First-principles data

monoclinic (P21/c) ZrO2 with Mg on 6.25% of the cation sites and compensating vacancies on 3.12% of the O sites (clamped to the polar phase's (001) plane at 0% biaxial strain, in its own lowest orientation, one quasi-random Zr30Mg2O62 cell) was studied in r2SCAN (remark: not checked against measurements; the polar phase is strongly distorted), where its relative energy with respect to the ferroelectric Pca2_1 film equals -44.3 meV per formula unit.

Within PBEsol, vacancy-compensated Lu-doped Pca2₁ HfO₂, Lu on 6.25% of cation sites and vacancies on 1.56% of O sites (coherent with the (111) plane of the polar phase at 0% biaxial strain, in its own most stable orientation, one SQS supercell (Hf₃₀Lu₂O₆₃)) (remark: not checked against measurements) is found to have a relative energy with respect to the ferroelectric Pca2_1 film of 0.0 meV per formula unit.

Within HSE06 on r²SCAN+rVV10 geometries, vacancy-compensated Be-doped Pca2₁ Hf₀.₅Zr₀.₅O₂, Be on 3.12% of cation sites and vacancies on 1.56% of O sites (coherent with the (001) plane of the polar phase at 0% biaxial strain, in its own most stable orientation, one SQS supercell (Zr₁₆Hf₁₅BeO₆₃)) (remark: not checked against measurements) is found to have a relative energy with respect to the ferroelectric Pca2_1 film of 0.0 meV per formula unit.

polar orthorhombic (Pca21) ZrO2 with Ti on 12.5% of the cation sites (clamped to the polar phase's (001) plane at -2% biaxial strain, in its own lowest orientation, one quasi-random Zr28Ti4O64 cell) was studied in PBEsol (remark: not checked against measurements), where its relative energy with respect to the ferroelectric Pca2_1 film equals -15.8 meV per formula unit.

Pbcn-phase Hf₀.₅Zr₀.₅O₂ with Y and Ta substituting 6.25% and 6.25% of the cations, respectively (coherent with the (001) plane of the polar phase at 0% biaxial strain, in its own most stable orientation, one SQS supercell (Hf₁₄Zr₁₄Y₂Ta₂O₆₄)) was studied in r2SCAN (remark: not checked against measurements), where its relative energy with respect to the ferroelectric Pca2_1 film equals 54.5 meV per formula unit.

vacancy-compensated Gd-doped Pca2₁ HfO₂, Gd on 6.25% of cation sites and vacancies on 1.56% of O sites (coherent with the (001) plane of the polar phase at -2% biaxial strain, in its own most stable orientation, one SQS supercell (Hf₃₀Gd₂O₆₃)) was studied in LDA (remark: not checked against measurements), where its relative energy with respect to the ferroelectric Pca2_1 film equals -24.7 meV per formula unit.

vacancy-compensated Sc-doped Pca2₁ Hf₀.₅Zr₀.₅O₂, Sc on 12.5% of cation sites and vacancies on 3.12% of O sites (coherent with the (001) plane of the polar phase at +2% biaxial strain, in its own most stable orientation, one SQS supercell (Hf₁₄Zr₁₄Sc₄O₆₂)) was studied in r2SCAN (remark: not checked against measurements), where its relative energy with respect to the ferroelectric Pca2_1 film equals -14.1 meV per formula unit.

antipolar orthorhombic (Pbca) HfO2 with Er on 6.25% of the cation sites and compensating vacancies on 1.56% of the O sites (clamped to the polar phase's (111) plane at +2% biaxial strain, in its own lowest orientation, one quasi-random Hf30Er2O63 cell) was studied in r2SCAN (remark: not checked against measurements), where its relative energy with respect to the ferroelectric Pca2_1 film equals -7.7 meV per formula unit.

vacancy-compensated Sr-doped Pca2₁ Hf₀.₅Zr₀.₅O₂, Sr on 6.25% of cation sites and vacancies on 3.12% of O sites (coherent with the (111) plane of the polar phase at +2% biaxial strain, in its own most stable orientation, one SQS supercell (Hf₁₅Zr₁₅Sr₂O₆₂)) was studied in HSE06 on r²SCAN+rVV10 geometries (remark: not checked against measurements; the best-oriented polar phase is strongly distorted), where its relative energy with respect to the ferroelectric Pca2_1 film equals -5.6 meV per formula unit.

Within HSE06 on r²SCAN+rVV10 geometries, antipolar orthorhombic (Pbca) HfO2 with Gd on 12.5% of the cation sites and compensating vacancies on 3.12% of the O sites (clamped to the polar phase's (001) plane at -2% biaxial strain, in its own lowest orientation, one quasi-random Hf28Gd4O62 cell) (remark: not checked against measurements) is found to have a relative energy with respect to the ferroelectric Pca2_1 film of -38.5 meV per formula unit.